RhAu2Zn3 in P4/mmm by r2SCAN → (ρλ)_c 12.45 10⁻¹⁶ Ω m²